Simulation summary

An ordered monolayer of the phosphonic acid C2H7O3P (R-PO(OH)2 → RPO3H* + ½ H2, R = ethyl) on clean Cu(111) (Γ = 4.55 molecules nm⁻², 1/cell) was studied in BEEF-vdW on rev-vdW-DF2 geometries (remark: this kind of calculation missed its lab check; such changes were mostly too negative), where its ΔWF upon coating equals -0.97 eV.

An ordered monolayer of the phosphonic acid C12H24F3O3P (R-PO(OH)2 → RPO3H* + ½ H2, R = 12,12,12-trifluorododecyl) on bare Mo(110) (4.09 molecules per nm², 2 per cell) was studied in r2SCAN+rVV10 on rev-vdW-DF2 geometries (remark: this kind of calculation missed its lab check; such changes were mostly too negative), where its ΔWF upon coating equals -0.57 eV.

An ordered monolayer of the aminosilane C22H49NSi (O-H* + R-SiMe2(NMe2) → O-SiMe2R* + HNMe2, R = octadecyl) on OH-terminated α-Al2O3(0001) with a bridging OH density of 15.3 nm⁻² (Γ = 2.56 molecules nm⁻², 2/cell) was studied in rev-vdW-DF2 (remark: this kind of calculation missed its lab check; such changes were mostly too negative), where its WF shift vs. uncoated substrate (flat-band vacuum-level step) equals 0.36 eV.